Computed values

formula  symmetry  system  functional  remark  result
MnLaSiN  P4/nmm, #129  -  PET-OMat-S (machine-learned potential)  without LO-TO splitting  highest optical phonon frequency at Γ 672 cm⁻¹
BaCu2Ge  P63/mmc  -  LDA  doubtful: it includes the strain energy of another functional's geometry  enthalpy of formation -0.26 eV per atom
In3Ag4  I4/mmm, #139  pressure: 10 GPa  r²SCAN  -  mean atomic volume 18.1 Å3/atom
Mg5Sn3  P4/mmm  -  GGA-PBEsol  -  calculated bandgap energy 0.00 eV